{"compound": "Na2CePaS4", "space_group": "P2/m", "method": "r2SCAN meta-GGA", "nearest-neighbour Pa–S distance [Å]": 2.80, "nearest-neighbour Ce–S distance [Å]": 2.87, "nearest-neighbour Na–S distance [Å]": 2.91}